Calculated properties

PW91 predicts that trigonal MoHfN2 (P-3m1) (ε_biax = -3% in the (10-10) plane) has a near-Fermi-level density of states (DOS, window half-width ≈ 0.2 eV) of 0.319 states/eV per atom. DFT (PBEsol) predicts that rhombohedral BiLi3S3 (R3c) (remark: without LO-TO splitting) has a highest optical phonon frequency at Γ of 435 cm^-1. DFT (PBEsol) gives CuAu-I ordered GaInAs2 (P-4m2) (+1% biaxial strain in the (001) plane) a strain energy E_s of 1.348 meV atom⁻¹ and an average in-plane normal stress (+ tensile, − compressive) of 0.865 GPa. SevenNet-0 (machine-learned potential) gives TaSSe (P-3m1) (P-3m1 order with 25% unlike pairs) (remark: doubtful: it includes the strain energy of another functional's geometry) a relative energy vs. P63mc ordering of 0.251 meV atom⁻¹.